Relaxed structures from a DFT study of interstitial H near the interface of Si3N4 on the polar faces of GaN

They can include metastable forms and reference structures, such as a clean host or a free molecule. Learned potentials proposed many of the starting structures, and made any amorphous part.

A periodic cell (Ga75H22N146Si50, net moment 1 μB), relaxed in HSE06:
293
Lattice="11.4786 0 0 -0.4415 11.4701 0 -0.2932 -0.2245 23.9293" pbc="T T T"
H 7.242 10.312 0.03
N 10.156 1.216 0.457
N 0.023 6.618 0.542
N 9.178 4.389 0.687
N 6.992 1.954 0.817
N 3.838 2.702 0.843
N 0.756 3.554 0.843
N 6.129 4.968 0.755
N 2.164 8.849 0.838
N 10.537 9.628 0.793
N 4.303 11.075 0.789
N 1.685 0.423 0.865
N 3.053 5.768 0.879
N 8.304 7.35 0.929
N 5.263 8.069 0.898
N 7.416 10.396 1.018
Ga 8.736 2.49 1.261
Ga 9.23 10.961 1.329
Ga 0.402 1.67 1.369
Ga 5.69 3.164 1.411
Ga 10.946 4.866 1.416
Ga 4.752 6.252 1.41
Ga 1.777 7.021 1.363
Ga 10.132 7.833 1.353
Ga 0.84 10.173 1.398
Ga 6.527 0.263 1.459
Ga 3.374 0.891 1.462
Ga 2.58 4.074 1.465
Ga 7.842 5.555 1.451
Ga 3.915 9.325 1.501
Ga 6.997 8.607 1.562
N 0.356 1.741 3.343
N 8.799 2.505 3.275
N 10.968 4.834 3.335
N 1.692 7.091 3.349
N 10.108 7.847 3.313
N 9.221 10.937 3.305
N 6.535 0.196 3.409
N 3.478 0.947 3.409
N 5.656 3.262 3.371
N 2.572 4 3.407
N 7.877 5.551 3.373
N 4.818 6.318 3.381
N 3.911 9.364 3.416
N 0.816 10.122 3.369
N 7.004 8.615 3.465
Ga 1.685 0.451 3.989
Ga 10.094 1.237 3.995
Ga 7.014 1.997 3.96
Ga 3.903 2.735 4.029
Ga 0.804 3.512 3.996
Ga 9.213 4.271 3.978
Ga 6.105 5.033 4.016
Ga 3.026 5.808 3.974
Ga -0.049 6.603 4.015
Ga 8.354 7.337 4.012
Ga 2.124 8.861 4.024
Ga 10.533 9.647 3.98
Ga 7.457 10.428 4.012
Ga 5.231 8.085 4.058
Ga 4.346 11.157 4.06
N 7.014 1.996 5.933
N 0.815 3.521 5.949
N 9.223 4.286 5.928
N 3.025 5.815 5.938
N 10.533 9.656 5.937
N 1.696 0.465 5.962
N 10.099 1.231 5.957
N 3.908 2.751 5.979
N 6.121 5.046 5.957
N -0.059 6.593 5.96
N 8.35 7.357 5.952
N 5.232 8.109 5.989
N 2.137 8.883 5.97
N 7.459 10.424 5.963
N 4.35 11.168 6.001
Ga 6.563 0.218 6.602
Ga 3.455 0.972 6.624
Ga 0.388 1.742 6.617
Ga 8.772 2.505 6.577
Ga 5.68 3.257 6.585
Ga 2.583 4.037 6.594
Ga 10.989 4.8 6.587
Ga 7.894 5.567 6.553
Ga 4.785 6.315 6.59
Ga 1.72 7.095 6.594
Ga 10.109 7.886 6.599
Ga 7.009 8.634 6.576
Ga 3.9 9.383 6.616
Ga 0.816 10.158 6.618
Ga 9.222 10.919 6.61
N 8.776 2.519 8.53
N 5.681 3.264 8.536
N 2.587 4.04 8.55
N 11.008 4.81 8.538
N 7.898 5.591 8.486
N 4.79 6.318 8.531
N 1.729 7.107 8.533
N 10.119 7.92 8.547
N 7.005 8.646 8.519
N 6.555 0.213 8.57
N 3.461 0.977 8.58
N 0.401 1.747 8.587
N 3.9 9.381 8.553
N 0.825 10.161 8.584
N 9.223 10.923 8.573
Ga 9.22 4.327 9.115
Ga 6.139 5.061 9.124
Ga -0.04 6.622 9.139
Ga 8.346 7.378 9.12
Ga 5.238 8.108 9.145
Ga 10.101 1.244 9.18
Ga 7.011 2.006 9.163
Ga 3.905 2.769 9.197
Ga 0.847 3.532 9.236
Ga 3.024 5.822 9.201
Ga 2.146 8.878 9.231
Ga 7.451 10.412 9.182
Ga 4.326 11.151 9.203
Ga 1.714 0.455 9.269
Ga 10.56 9.691 9.28
N 9.22 4.373 11.038
N 8.359 7.413 11.036
N 10.079 1.258 11.122
N 7.022 2.008 11.141
N 3.917 2.785 11.146
N 6.163 5.055 11.058
N 3.02 5.829 11.146
N -0.044 6.662 11.056
N 5.259 8.085 11.067
N 1.724 0.443 11.234
N 0.848 3.546 11.234
N 2.154 8.863 11.176
N 7.434 10.427 11.169
N 4.311 11.112 11.158
N 10.566 9.759 11.315
Ga 10.987 4.895 11.645
Ga 6.507 0.221 11.657
Ga 8.812 2.598 11.672
Ga 5.687 3.301 11.676
Ga 7.89 5.656 11.7
Ga 4.812 6.302 11.71
Ga 10.105 7.914 11.744
Ga 7.001 8.607 11.715
Ga 0.373 1.725 11.835
Ga 1.691 7.083 11.833
Ga 3.931 9.273 11.836
Ga 9.148 11.011 11.829
Ga 3.482 0.997 11.852
Ga 2.63 4.077 11.916
Ga 0.946 10.128 12.015
H 3.641 1.133 13.421
H 0.227 1.493 13.374
N 9.04 2.967 13.519
N 6.087 0.209 13.616
N 10.831 5.228 13.576
N 8.102 5.771 13.62
N 5.058 6.151 13.594
N 9.988 7.825 13.639
N 6.977 8.311 13.603
H 4.855 11.037 13.638
N 5.758 3.393 13.703
N 1.406 7.163 13.745
N 4.036 8.69 13.71
H 6.687 3.809 13.847
N 3.005 4.262 13.798
N 8.99 0.015 13.975
H 0.017 4.56 13.997
N 1.542 9.831 13.963
Si 9.209 4.596 14.06
Si 8.384 7.426 14.149
Si 5.424 7.709 14.173
Si 4.591 4.72 14.322
Si -0.202 6.864 14.268
H 0.47 2.628 14.448
Si 2.464 8.374 14.438
H 9.277 10.944 14.492
Si 5.784 1.789 14.568
Si 8.943 1.746 14.685
Si 6.948 11.272 14.749
N 0.574 3.398 15.111
N 7.353 1.486 15.277
Si 2.203 3.874 15.252
Si 0.842 10.541 15.275
H 3.739 10.872 15.405
N 1.447 0.751 15.546
N 9.252 4.316 15.72
N 10.623 10.585 15.724
N 3.308 2.636 15.845
N 10.136 1.831 15.925
N 5.679 7.643 15.897
N 8.458 7.855 15.863
N -0.388 6.775 16.021
N 6.511 10.189 15.954
N 4.387 0.107 16.119
N 4.703 4.74 16.066
Si 10.661 3.454 16.157
N 2.821 8.04 16.169
Si -0.136 0.742 16.326
Si 2.9 1.11 16.366
H 9.07 5.08 16.355
N 1.967 5.216 16.399
Si 7.015 8.573 16.433
Si 4.511 3.226 16.922
Si 9.794 7.553 16.903
Si 4.37 7.852 16.92
N 1.269 9.973 16.919
H 6.372 1.904 17.085
Si 0.51 5.732 17.149
Si 5.21 10.732 17.083
Si 3.463 5.309 17.204
Si -0.378 10.14 17.335
N 11.089 4.184 17.613
Si 2.5 9.096 17.615
N 5.588 2.164 17.682
N 4.264 9.417 17.688
H 6.804 6.014 17.837
N -0.175 0.255 18.038
N 2.468 1.345 17.982
N 10.283 8.865 17.973
N 9.393 6.388 18.084
N 4.073 6.607 18.101
N 6.825 0.053 18.226
N 3.519 3.918 18.181
N 7.077 8.737 18.156
H 1.934 0.612 18.419
N 0.602 6.71 18.593
H 8.734 2.111 18.706
Si 7.924 5.95 18.791
Si 7.367 10.306 18.916
Si 2.658 2.705 18.966
Si 10.066 3.854 19.044
N 9.653 2.172 19.132
Si 5.862 1.213 19.182
N 8.349 4.382 19.328
Si 10.561 6.475 19.369
N 2.081 8.8 19.36
Si 10.35 0.643 19.453
N 8.963 10.63 19.541
Si 6.482 8.071 19.718
Si 10.095 9.252 19.669
Si 4.266 6.221 19.826
N 4.95 -0.128 19.974
N 1.299 3.003 20.003
Si 1.593 7.221 19.952
N 3.817 2.235 20.121
N 10.922 4.942 20.078
N 5.421 4.853 20.178
N 7.489 6.812 20.243
N 6.391 2.439 20.344
N 2.553 5.811 20.276
N 9.887 7.722 20.329
N 4.881 7.861 20.287
N 6.622 9.691 20.336
Si 7.106 4.005 20.431
N 2.118 0.274 20.537
Si 1.113 4.627 20.628
N -0.046 9.847 20.624
Si 1.7 10.015 20.602
Si 3.751 0.682 20.819
Si 4.892 3.316 20.757
Si 4.762 9.677 20.82
Si 1.12 1.566 21.078
H -0.4 10.664 21.133
N 10.979 0.898 21.161
Si 8.679 7.321 21.473
H 0.146 8.183 21.507
N 0.688 7.321 21.559
N 3.126 9.842 21.692
Si 7.251 10.038 21.93
N 8.361 0.229 22.176
N 7.359 4.258 22.169
N 0.759 4.799 22.333
N 8.188 8.688 22.33
N 4.515 3.591 22.413
N 9.534 5.985 22.367
N 5.518 10.099 22.414
H 7.562 0.764 22.531
N 4.065 0.901 22.487
Si 9.796 1.222 22.524
N 10.113 2.997 22.534
H 5.484 6.082 22.547
N 1.668 2.27 22.557
Si -0.181 6.203 22.651
Si 8.962 4.359 22.84
Si 5.782 4.688 22.932
Si 4.046 10.793 22.97
Si 3.422 2.374 23.054
Si 0.369 3.322 23.053
H 1.931 8.631 23.748
H 10.178 9.39 23.704
H 7.962 7.296 23.85
H 5.01 7.907 23.811

A periodic cell (Ga75H22N146Si50, charge -1), relaxed in HSE06:
293
Lattice="11.4786 0 0 -0.4415 11.4701 0 -0.2932 -0.2245 23.9293" pbc="T T T"
H 7.223 10.315 0.024
N 10.161 1.223 0.449
N 0.032 6.62 0.538
N 9.184 4.396 0.683
N 6.993 1.961 0.812
N 3.839 2.709 0.833
N 0.763 3.558 0.832
N 6.133 4.976 0.755
N 2.165 8.854 0.833
N 10.537 9.631 0.786
N 4.304 11.083 0.779
N 1.684 0.429 0.857
N 3.057 5.774 0.875
N 8.305 7.354 0.924
N 5.264 8.075 0.893
N 7.414 10.402 1.01
Ga 8.737 2.495 1.255
Ga 10.135 7.835 1.347
Ga 9.228 10.967 1.319
Ga 0.402 1.676 1.364
Ga 5.691 3.171 1.405
Ga 10.952 4.869 1.411
Ga 4.755 6.257 1.411
Ga 1.781 7.026 1.363
Ga 0.839 10.179 1.392
Ga 6.527 0.27 1.455
Ga 3.375 0.898 1.452
Ga 2.583 4.08 1.459
Ga 7.846 5.558 1.452
Ga 3.916 9.334 1.492
Ga 6.999 8.613 1.557
N 0.351 1.746 3.337
N 8.793 2.509 3.268
N 10.965 4.835 3.331
N 1.688 7.092 3.346
N 10.104 7.848 3.307
N 9.216 10.941 3.295
N 6.53 0.201 3.403
N 3.473 0.952 3.4
N 5.651 3.266 3.363
N 2.568 4.004 3.4
N 7.873 5.553 3.373
N 4.814 6.321 3.38
N 3.907 9.368 3.408
N 0.811 10.125 3.362
N 7.001 8.617 3.458
Ga 1.68 0.455 3.985
Ga 10.085 1.241 3.992
Ga 7.008 2.003 3.96
Ga 3.899 2.739 4.026
Ga 0.801 3.515 3.996
Ga 9.209 4.271 3.981
Ga 6.1 5.034 4.021
Ga 3.021 5.809 3.978
Ga -0.055 6.604 4.015
Ga 8.349 7.339 4.014
Ga 2.12 8.863 4.019
Ga 10.525 9.649 3.974
Ga 7.452 10.432 4.01
Ga 5.227 8.089 4.055
Ga 4.34 11.162 4.057
N 10.082 1.234 5.949
N 7 2.001 5.926
N 0.806 3.524 5.946
N 9.212 4.283 5.928
N 3.016 5.814 5.938
N 8.339 7.356 5.949
N 10.52 9.654 5.927
N 1.682 0.467 5.953
N 3.9 2.755 5.97
N 6.111 5.045 5.958
N -0.071 6.591 5.958
N 5.223 8.112 5.982
N 2.128 8.881 5.96
N 7.448 10.426 5.956
N 4.339 11.172 5.994
Ga 6.554 0.225 6.604
Ga 3.443 0.98 6.621
Ga 0.37 1.745 6.612
Ga 8.752 2.504 6.592
Ga 5.668 3.256 6.601
Ga 2.576 4.033 6.603
Ga 10.976 4.798 6.594
Ga 7.884 5.566 6.561
Ga 4.776 6.318 6.593
Ga 1.708 7.094 6.595
Ga 10.098 7.886 6.602
Ga 6.999 8.637 6.578
Ga 3.89 9.385 6.613
Ga 0.803 10.155 6.608
Ga 9.211 10.921 6.61
N 8.742 2.513 8.54
N 5.661 3.262 8.545
N 10.987 4.804 8.541
N 7.885 5.588 8.488
N 4.774 6.326 8.527
N 1.711 7.103 8.532
N 10.104 7.915 8.547
N 6.993 8.647 8.516
N 3.884 9.383 8.546
N 6.542 0.219 8.557
N 3.439 0.988 8.565
N 0.371 1.751 8.57
N 2.578 4.031 8.555
N 0.806 10.147 8.564
N 9.211 10.923 8.563
Ga 9.197 4.315 9.133
Ga 6.12 5.06 9.14
Ga -0.058 6.614 9.145
Ga 8.329 7.375 9.127
Ga 5.227 8.114 9.147
Ga 1.684 0.45 9.236
Ga 10.075 1.246 9.192
Ga 6.974 2.001 9.224
Ga 3.898 2.765 9.244
Ga 0.834 3.527 9.241
Ga 3.011 5.814 9.201
Ga 2.131 8.875 9.225
Ga 7.436 10.421 9.19
Ga 4.313 11.168 9.183
Ga 10.541 9.69 9.283
N 6.137 5.081 11.05
N 8.345 7.409 11.041
N 10.047 1.26 11.124
N 9.192 4.353 11.056
N 3.005 5.817 11.135
N -0.06 6.645 11.063
N 5.243 8.111 11.077
N 7.428 10.424 11.145
N 4.272 11.136 11.108
N 1.657 0.42 11.166
N 6.966 1.988 11.19
N 3.903 2.764 11.192
N 0.83 3.538 11.23
N 2.147 8.851 11.181
N 10.545 9.744 11.308
Ga 8.752 2.573 11.71
Ga 10.963 4.872 11.653
Ga 7.862 5.649 11.696
Ga 4.792 6.317 11.708
Ga 10.092 7.906 11.744
Ga 7 8.625 11.714
Ga 6.462 0.172 11.758
Ga 3.416 0.965 11.838
Ga 0.347 1.712 11.82
Ga 5.671 3.324 11.837
Ga 1.683 7.062 11.82
Ga 3.93 9.339 11.769
Ga 2.619 4.062 11.938
Ga 9.129 11.012 11.854
Ga 0.918 10.125 11.992
H 3.224 0.816 13.369
H 0.25 1.484 13.363
N 8.994 2.922 13.558
N 10.808 5.19 13.588
N 8.098 5.772 13.62
N 4.838 6.341 13.604
N 10.002 7.808 13.644
N 7.013 8.331 13.62
N 5.713 11.166 13.569
N 5.774 3.764 13.672
N 1.407 7.128 13.742
N 2.962 4.303 13.805
H 6.633 4.296 13.794
N 4.032 8.82 13.771
N 9.083 -0.059 13.918
H 4.765 1.914 13.984
H -0.005 4.522 14.006
N 1.509 9.793 13.968
Si 9.164 4.553 14.072
H 4.185 9.773 14.121
Si 8.404 7.408 14.159
Si 5.463 7.757 14.204
Si 4.574 4.803 14.296
Si -0.208 6.824 14.268
H 0.47 2.622 14.46
Si 2.383 8.347 14.481
H 9.405 10.947 14.457
Si 5.59 0.962 14.649
Si 7.045 11.008 14.611
Si 8.817 1.666 14.693
N 7.252 1.235 15.221
N 0.574 3.364 15.153
Si 2.213 3.871 15.262
Si 0.886 10.574 15.276
N 1.514 0.772 15.555
N 9.223 4.315 15.737
N 10.668 10.616 15.714
N 3.377 2.677 15.848
N 10.087 1.804 15.909
N 5.696 7.642 15.915
N 8.478 7.805 15.878
N 4.637 0.267 15.998
N -0.377 6.76 16.023
N 6.652 10.119 16.004
N 4.665 4.841 16.068
Si 10.622 3.427 16.152
N 2.816 8.031 16.176
Si -0.11 0.779 16.302
Si 3.035 1.122 16.311
H 9.079 5.103 16.351
N 1.945 5.207 16.419
Si 7.056 8.526 16.483
Si 4.558 3.32 16.921
Si 9.823 7.551 16.908
Si 4.378 7.873 16.919
N 1.298 9.997 16.919
H 6.399 1.967 17.019
Si 5.288 10.757 16.991
Si 3.441 5.351 17.209
Si 0.495 5.708 17.156
Si -0.351 10.171 17.324
N 11.061 4.173 17.609
Si 2.525 9.125 17.613
N 4.274 9.479 17.62
N 5.694 2.303 17.678
H 6.814 6.03 17.858
N -0.143 0.287 18.029
N 2.601 1.309 17.953
N 10.316 8.882 17.957
N 9.409 6.403 18.102
N 4.052 6.654 18.118
N 6.858 0.071 18.205
N 3.536 3.954 18.192
N 7.109 8.71 18.195
H 2.022 0.588 18.352
N 0.608 6.706 18.596
H 8.753 2.104 18.655
Si 7.939 5.967 18.806
Si 2.695 2.699 18.93
Si 7.383 10.315 18.901
Si 10.063 3.855 19.044
Si 5.907 1.251 19.136
N 9.644 2.174 19.137
N 8.359 4.398 19.338
Si 10.366 0.654 19.437
Si 10.575 6.477 19.384
N 2.105 8.81 19.352
N 8.986 10.635 19.526
Si 6.505 8.081 19.748
Si 10.119 9.263 19.654
Si 4.276 6.243 19.828
Si 1.607 7.229 19.941
N 4.983 -0.093 19.96
N 1.315 3.001 19.962
N 3.816 2.266 20.134
N 10.932 4.938 20.079
N 5.433 4.877 20.185
N 6.399 2.456 20.349
N 2.565 5.822 20.278
N 7.507 6.816 20.271
N 9.905 7.739 20.33
N 4.899 7.883 20.297
N 6.641 9.714 20.336
Si 7.114 4.02 20.433
N 2.144 0.286 20.52
Si 1.131 4.624 20.608
N -0.021 9.858 20.613
Si 1.724 10.031 20.588
Si 3.778 0.705 20.802
Si 4.902 3.337 20.753
Si 4.788 9.713 20.806
N 10.997 0.913 21.149
Si 1.14 1.578 21.051
H -0.378 10.676 21.12
Si 8.7 7.339 21.478
H 0.164 8.195 21.506
N 0.703 7.331 21.556
N 3.149 9.86 21.679
Si 7.269 10.06 21.927
N 8.378 0.248 22.163
N 7.369 4.271 22.173
N 0.776 4.803 22.32
N 8.207 8.709 22.332
N 4.526 3.609 22.413
N 9.551 5.996 22.366
N 5.537 10.124 22.412
H 7.575 0.79 22.496
N 4.079 0.916 22.478
Si 9.813 1.235 22.51
N 1.679 2.281 22.538
N 10.123 3.009 22.528
H 5.499 6.098 22.554
Si -0.163 6.208 22.643
Si 8.972 4.371 22.837
Si 5.792 4.701 22.931
Si 3.431 2.386 23.04
Si 0.381 3.329 23.04
Si 4.059 10.809 22.959
H 1.929 8.632 23.742
H 10.173 9.391 23.697
H 7.962 7.296 23.846
H 5.011 7.908 23.806

A periodic cell (Ga75H22N146Si50, charge -1), relaxed in HSE06:
293
Lattice="11.4786 0 0 -0.4415 11.4701 0 -0.2932 -0.2245 23.9293" pbc="T T T"
H 7.22 10.305 0.019
N 10.157 1.214 0.443
N 0.028 6.611 0.532
N 9.18 4.387 0.678
N 6.13 4.967 0.75
N 6.99 1.952 0.806
N 3.836 2.7 0.827
N 0.759 3.549 0.827
N 2.161 8.845 0.827
N 10.533 9.622 0.781
N 4.301 11.074 0.774
N 1.681 0.42 0.852
N 3.053 5.765 0.87
N 8.301 7.345 0.919
N 5.261 8.066 0.888
N 7.41 10.393 1.004
Ga 8.734 2.486 1.249
Ga 10.131 7.826 1.341
Ga 9.225 10.958 1.313
Ga 6.523 0.261 1.449
Ga 3.371 0.889 1.446
Ga 0.398 1.667 1.358
Ga 5.687 3.162 1.4
Ga 10.948 4.86 1.406
Ga 7.842 5.549 1.447
Ga 4.751 6.248 1.405
Ga 1.777 7.017 1.358
Ga 0.835 10.17 1.387
Ga 2.58 4.071 1.454
Ga 3.912 9.325 1.487
Ga 6.995 8.603 1.552
N 0.347 1.737 3.331
N 8.79 2.5 3.262
N 10.961 4.826 3.325
N 1.685 7.083 3.34
N 10.101 7.839 3.301
N 9.212 10.932 3.289
N 6.526 0.192 3.397
N 3.469 0.943 3.395
N 5.648 3.257 3.358
N 2.564 3.995 3.394
N 7.87 5.544 3.367
N 4.81 6.312 3.374
N 3.903 9.359 3.402
N 0.807 10.116 3.356
N 6.997 8.608 3.453
Ga 1.676 0.446 3.979
Ga 10.082 1.232 3.986
Ga 7.004 1.994 3.954
Ga 3.896 2.73 4.021
Ga 0.797 3.506 3.99
Ga 9.206 4.263 3.975
Ga 6.096 5.025 4.015
Ga 3.018 5.8 3.972
Ga -0.058 6.595 4.01
Ga 8.345 7.33 4.008
Ga 5.223 8.08 4.049
Ga 2.116 8.854 4.013
Ga 10.522 9.64 3.968
Ga 7.448 10.423 4.004
Ga 4.337 11.153 4.051
N 1.679 0.458 5.947
N 10.078 1.225 5.943
N 6.997 1.992 5.92
N 0.803 3.515 5.94
N 9.208 4.274 5.922
N 3.012 5.805 5.933
N 8.335 7.348 5.944
N 10.516 9.645 5.921
N 3.896 2.746 5.964
N 6.107 5.036 5.953
N -0.075 6.582 5.952
N 5.219 8.103 5.977
N 2.125 8.872 5.955
N 7.444 10.417 5.95
N 4.335 11.163 5.988
Ga 6.551 0.216 6.598
Ga 3.439 0.971 6.615
Ga 0.366 1.736 6.606
Ga 8.748 2.495 6.587
Ga 5.664 3.247 6.596
Ga 2.572 4.023 6.597
Ga 10.972 4.789 6.588
Ga 7.88 5.557 6.556
Ga 4.773 6.309 6.588
Ga 1.705 7.085 6.59
Ga 10.094 7.877 6.597
Ga 6.996 8.628 6.572
Ga 3.886 9.376 6.607
Ga 0.799 10.145 6.603
Ga 9.207 10.912 6.604
N 8.738 2.504 8.535
N 5.658 3.253 8.54
N 2.574 4.022 8.549
N 10.983 4.795 8.536
N 7.882 5.579 8.483
N 4.771 6.317 8.522
N 1.707 7.094 8.527
N 10.1 7.906 8.541
N 6.989 8.638 8.51
N 3.881 9.374 8.54
N 6.539 0.21 8.552
N 3.435 0.978 8.559
N 0.367 1.742 8.564
N 0.803 10.137 8.558
N 9.207 10.914 8.557
Ga 9.194 4.306 9.128
Ga 6.116 5.051 9.134
Ga -0.062 6.605 9.139
Ga 8.325 7.366 9.121
Ga 5.223 8.105 9.141
Ga 1.68 0.441 9.229
Ga 10.072 1.237 9.186
Ga 6.97 1.992 9.218
Ga 3.895 2.756 9.238
Ga 0.83 3.518 9.235
Ga 3.007 5.805 9.195
Ga 2.127 8.866 9.219
Ga 7.432 10.412 9.185
Ga 4.31 11.159 9.177
Ga 10.537 9.681 9.277
N 6.133 5.072 11.044
N 8.341 7.4 11.036
N 10.043 1.251 11.119
N 9.188 4.344 11.051
N 3.001 5.808 11.129
N -0.064 6.636 11.057
N 5.24 8.102 11.072
N 7.424 10.415 11.14
N 4.269 11.126 11.102
N 1.654 0.41 11.16
N 6.962 1.979 11.184
N 3.899 2.755 11.186
N 0.826 3.529 11.224
N 2.144 8.842 11.176
N 10.542 9.735 11.302
Ga 10.959 4.863 11.647
Ga 8.749 2.564 11.704
Ga 7.859 5.64 11.69
Ga 4.789 6.308 11.703
Ga 10.089 7.897 11.738
Ga 6.996 8.616 11.708
Ga 6.458 0.164 11.752
Ga 3.413 0.956 11.831
Ga 0.344 1.703 11.813
Ga 5.667 3.315 11.832
Ga 1.679 7.053 11.814
Ga 3.926 9.33 11.763
Ga 9.125 11.002 11.848
Ga 2.615 4.053 11.932
Ga 0.915 10.116 11.986
H 3.224 0.807 13.363
H 0.246 1.476 13.357
N 8.99 2.913 13.552
N 10.804 5.18 13.583
N 8.094 5.763 13.614
N 4.835 6.332 13.598
N 9.998 7.799 13.638
N 7.009 8.322 13.614
N 5.71 11.157 13.564
N 5.771 3.755 13.666
N 1.404 7.118 13.737
N 2.959 4.293 13.8
H 6.63 4.288 13.787
N 4.028 8.811 13.766
N 9.079 -0.068 13.913
H 4.763 1.907 13.981
H -0.008 4.513 14
N 1.506 9.783 13.963
Si 9.16 4.544 14.066
H 4.18 9.764 14.116
Si 8.401 7.399 14.153
Si 5.46 7.748 14.198
Si 4.571 4.794 14.291
Si -0.211 6.815 14.262
H 0.467 2.613 14.454
Si 2.38 8.338 14.476
H 9.401 10.938 14.452
Si 5.586 0.953 14.644
Si 7.041 10.998 14.606
Si 8.813 1.657 14.688
N 0.571 3.355 15.148
N 7.249 1.226 15.216
Si 2.21 3.862 15.257
Si 0.882 10.565 15.271
N 1.511 0.763 15.55
N 9.219 4.306 15.732
N 10.664 10.607 15.708
N 3.374 2.668 15.843
N 10.084 1.795 15.904
N 5.692 7.633 15.91
N 8.474 7.796 15.872
N 4.633 0.258 15.993
N -0.381 6.751 16.017
N 6.649 10.11 15.999
Si 10.618 3.418 16.146
N 4.662 4.832 16.063
N 2.813 8.022 16.17
Si -0.114 0.77 16.297
Si 3.031 1.113 16.306
H 9.073 5.093 16.346
N 1.942 5.198 16.414
Si 7.053 8.517 16.478
Si 4.555 3.311 16.916
Si 9.82 7.542 16.903
Si 4.375 7.864 16.913
N 1.295 9.988 16.914
H 6.396 1.958 17.014
Si 5.284 10.748 16.986
Si 3.438 5.342 17.204
Si 0.491 5.699 17.151
Si -0.355 10.162 17.319
N 11.057 4.164 17.604
Si 2.521 9.115 17.608
N 4.271 9.47 17.614
N 5.691 2.294 17.673
N 2.598 1.3 17.948
H 6.81 6.021 17.853
N -0.147 0.278 18.024
N 10.312 8.873 17.952
N 9.406 6.394 18.097
N 4.048 6.645 18.113
N 6.855 0.062 18.2
N 3.533 3.946 18.187
N 7.105 8.701 18.19
H 2.023 0.577 18.349
H 8.752 2.095 18.645
N 0.605 6.697 18.59
Si 7.935 5.958 18.801
Si 2.691 2.69 18.925
Si 7.38 10.306 18.896
Si 10.06 3.846 19.039
Si 5.904 1.242 19.131
N 9.64 2.165 19.132
N 8.356 4.389 19.332
N 2.101 8.802 19.347
Si 10.362 0.646 19.431
Si 10.571 6.468 19.378
N 8.983 10.626 19.52
Si 10.116 9.254 19.649
Si 6.502 8.072 19.743
Si 4.272 6.234 19.823
Si 1.604 7.22 19.936
N 4.98 -0.102 19.954
N 1.311 2.992 19.957
N 3.812 2.258 20.13
N 10.929 4.929 20.073
N 5.43 4.869 20.18
N 6.395 2.447 20.343
N 2.562 5.813 20.273
N 7.503 6.808 20.266
N 9.902 7.73 20.325
N 4.896 7.874 20.291
N 6.638 9.705 20.331
Si 7.11 4.011 20.427
N 2.14 0.277 20.515
Si 1.127 4.615 20.603
N -0.025 9.85 20.608
Si 1.72 10.022 20.583
Si 4.898 3.328 20.748
Si 3.774 0.696 20.797
Si 4.785 9.704 20.801
Si 1.137 1.569 21.045
N 10.994 0.904 21.143
H -0.381 10.667 21.115
Si 8.697 7.331 21.473
H 0.16 8.186 21.501
N 0.7 7.322 21.55
N 3.145 9.852 21.674
Si 7.266 10.052 21.921
N 8.374 0.24 22.157
N 7.365 4.262 22.167
N 0.772 4.794 22.315
N 8.204 8.701 22.327
N 4.522 3.6 22.408
N 9.547 5.987 22.361
N 5.533 10.115 22.407
H 7.572 0.782 22.491
N 4.075 0.907 22.473
Si 9.809 1.226 22.504
N 1.676 2.273 22.532
N 10.119 3 22.523
H 5.496 6.089 22.549
Si -0.166 6.199 22.638
Si 8.969 4.362 22.832
Si 5.788 4.692 22.926
Si 3.428 2.378 23.035
Si 0.378 3.32 23.035
Si 4.056 10.801 22.954
H 1.925 8.623 23.737
H 10.17 9.382 23.692
H 7.958 7.287 23.84
H 5.007 7.899 23.8
